{"formula": "Ga2O3 in the amorphous state", "case": "O atom (bonded to 3 Ga; 2.78 Å from the defect) at interstitial H (charge -1; as H on metal; nearest metals Ga at 1.6 Å, Ga at 1.8 Å, Ga at 2.8 Å, Ga at 2.9 Å and Ga at 3.0 Å)", "xc": "r2SCAN meta-GGA", "remark": "such values missed their lab check; a learned potential made the glass; usually not the lowest form at this charge", "quadrupole coupling C_Q of ¹⁷O [MHz]": 5.71, "field-gradient asymmetry η": 0.23}
{"formula": "amorphous Ga-Zn oxide (Ga:Zn = 2:1)", "case": "O atom (bonded to 2 Ga and 1 Zn; 3.24 Å from the defect) at an O vacancy (charge 0; the missing O was bonded to 2 Ga and 1 Zn; nearest metals Ga at 1.4 Å, Ga at 1.7 Å, Zn at 2.1 Å, Ga at 3.5 Å and Ga at 3.8 Å)", "xc": "LAK on r2SCAN geometries", "remark": "such values missed their lab check; a learned potential made the glass", "quadrupole coupling C_Q of ¹⁷O [MHz]": 2.90}
{"formula": "In-Ga-Zn oxide (amorphous, 2:3:1 metal atomic ratio)", "case": "O atom (bonded to 2 In and 2 Ga; to 2 In and 1 Ga without the defect; 3.65 Å from the defect) at an O vacancy holding one H (charge -1; as H on metal; the missing O was bonded to 1 In, 2 Ga and 1 Zn; nearest metals In at 1.6 Å, Ga at 2.0 Å, Ga at 2.1 Å, Zn at 2.7 Å and Ga at 3.5 Å)", "xc": "HSE06 on r2SCAN geometries", "remark": "such values missed their lab check; a learned potential made the glass; it may ionize in a larger cell; metals trap two of the electrons, and in HSE06 such forms are almost never as stable as charge +1", "quadrupole coupling C_Q of ¹⁷O [MHz]": -2.84}
{"formula": "In-Ga-Zn oxide (amorphous, 1:1:4 metal atomic ratio)", "case": "O atom (bonded to 1 Ga and 2 Zn; to 1 Ga and 3 Zn without the defect; 1.75 Å from the defect) at interstitial H (charge +1; as a hydroxyl; nearest metals Zn at 2.3 Å, Ga at 2.4 Å, Zn at 2.5 Å, Ga at 2.6 Å and Zn at 3.1 Å)", "xc": "HSE06 on r2SCAN geometries", "remark": "such values missed their lab check; a learned potential made the glass; includes a lasting rearrangement of the glass", "quadrupole coupling C_Q of ¹⁷O [MHz]": 3.94}
{"formula": "In-Ga-Zn oxide (amorphous, 1:4:1 metal atomic ratio)", "case": "O atom (neighbours Ga at 1.92 Å (which has 4 O), Zn at 2.13 Å (4 O), In at 2.14 Å (6 O), In at 2.16 Å (5 O); 3.77 Å from the defect) at an O vacancy holding two H (charge 0; as two H on metals; the missing O was bonded to 2 Ga and 1 Zn; nearest metals Ga at 1.8 Å, Ga at 2.4 Å, Zn at 2.6 Å, Ga at 3.0 Å and Ga at 3.6 Å)", "xc": "r2SCAN meta-GGA", "remark": "such values missed their lab check; a learned potential made the glass; includes a lasting rearrangement of the glass", "quadrupole coupling C_Q of ¹⁷O [MHz]": 2.71, "field-gradient asymmetry η": 0.07}
{"formula": "amorphous oxide of In and Zn in the atomic ratio 5:1", "case": "O atom (bonded to 2 In and 2 Zn at 1.93 to 2.16 Å), defect-free, quenched sample 7", "xc": "r2SCAN meta-GGA", "remark": "such values missed their lab check; a learned potential made the glass", "quadrupole coupling C_Q of ¹⁷O [MHz]": 1.07, "field-gradient asymmetry η": 0.41}
{"formula": "amorphous oxide of Ga and Zn in the atomic ratio 1:5", "case": "O atom (bonded to 1 Ga and 2 Zn; 2.82 Å from the defect) at an O vacancy with one H 2.3 Å away (charge -1; as H on metal; the missing O was bonded to 2 Ga and 1 Zn; the metals nearest to the vacant site are Ga at 1.6 Å, Ga at 1.8 Å, Zn at 2.5 Å, Zn at 2.9 Å and Zn at 3.3 Å)", "xc": "HSE06 on r2SCAN geometries", "remark": "such values missed their lab check; a learned potential made the glass; metals trap two of the electrons, and in HSE06 such forms are almost never as stable as charge +1", "quadrupole coupling C_Q of ¹⁷O [MHz]": 4.96}
{"formula": "amorphous oxide of In and Ga in the atomic ratio 1:5", "case": "O atom (bonded to 1 In and 2 Ga; 3.49 Å from the defect) at an O vacancy holding one H (charge -1; as H on metal; the missing O was bonded to 1 In and 2 Ga; nearest metals Ga at 1.6 Å, In at 1.7 Å, Ga at 2.2 Å, Ga at 3.3 Å and In at 3.4 Å)", "xc": "r2SCAN meta-GGA", "remark": "such values missed their lab check; a learned potential made the glass; metals trap two of the electrons, and in HSE06 such forms are almost never as stable as charge +1; includes a lasting rearrangement of the glass", "quadrupole coupling C_Q of ¹⁷O [MHz]": -5.00, "field-gradient asymmetry η": 0.88}
{"formula": "In-Ga-Zn oxide (amorphous, 1:1:2 metal atomic ratio)", "case": "O atom (neighbours Ga at 1.91 Å (which has 4 O), Zn at 1.94 Å (4 O), Zn at 1.99 Å (3 O), Zn at 2.13 Å (4 O); 2.28 Å from the defect) at an O vacancy (charge +2; the missing O was bonded to 1 Ga and 3 Zn; nearest metals Zn at 2.2 Å, Zn at 2.3 Å, Zn at 2.3 Å, Ga at 2.7 Å and Zn at 3.2 Å)", "xc": "LAK on r2SCAN geometries", "remark": "such values missed their lab check; a learned potential made the glass; the sign means little, as η is near 1", "quadrupole coupling C_Q of ¹⁷O [MHz]": 2.00, "field-gradient asymmetry η": 0.90}
{"formula": "amorphous In-Ga oxide (In:Ga = 1:1)", "case": "O atom (bonded to 2 In and 1 Ga; 2.44 Å from the defect) at interstitial H (charge +1; as a hydroxyl; nearest metals In at 2.5 Å, In at 2.6 Å, In at 2.7 Å, Ga at 2.8 Å and Ga at 2.8 Å)", "xc": "LAK on r2SCAN geometries", "remark": "such values missed their lab check; a learned potential made the glass; includes a lasting rearrangement of the glass", "quadrupole coupling C_Q of ¹⁷O [MHz]": 3.81}
{"formula": "In-Ga-Zn oxide (amorphous, 2:1:2 metal atomic ratio)", "case": "O atom (bonded to 2 In and 1 Zn; 3.21 Å from the defect) at interstitial H (charge -1; as H on metal; nearest metals Zn at 1.7 Å, Ga at 2.0 Å, Zn at 2.0 Å, Ga at 3.1 Å and Zn at 3.2 Å)", "xc": "r2SCAN meta-GGA", "remark": "such values missed their lab check; a learned potential made the glass; usually not the lowest form at this charge", "quadrupole coupling C_Q of ¹⁷O [MHz]": 4.20, "field-gradient asymmetry η": 0.72}
{"formula": "amorphous oxide of In and Ga in the atomic ratio 2:1", "case": "O atom (bonded to 4 In; 2.41 Å from the defect) at an O vacancy holding one H (charge +1; as H on metal; the missing O was bonded to 4 In; nearest metals In at 2.0 Å, In at 2.3 Å, In at 2.4 Å, In at 2.5 Å and In at 3.3 Å)", "xc": "HSE06 on r2SCAN geometries", "remark": "such values missed their lab check; a learned potential made the glass; includes a lasting rearrangement of the glass", "quadrupole coupling C_Q of ¹⁷O [MHz]": 2.31}